Calculated properties

compound  case  functional  remark  log10 of the net turnover frequency in s⁻¹ at 150 °C, neglecting competing reactions  log10 of the net turnover frequency in s⁻¹ at 250 °C, neglecting competing reactions  log10 of the net turnover frequency in s⁻¹ at 350 °C, neglecting competing reactions  log10 of the net turnover frequency in s⁻¹ at 450 °C, neglecting competing reactions
amorphous SiO2 with 4.1 OH per nm²  reaction C3H9Si* + H2 → C3H10Si + H* at a full inhibitor layer of (diethylamino)trimethylsilane (bound by SiMe3(NEt2) + H* → SiC3H9* + C4H11N; 2.8 per nm²), 1.45 nm² cell, gas at 10 Pa  transition-state theory on optB88-vdW//r2SCAN+rVV10  r2SCAN+rVV10 missed its lab check on layers' densities and losses; one patch of a glass that a learned potential made; the loss may only thin the layer; the slab has a lower form  -26.6  -20.9  -17.1  -14.3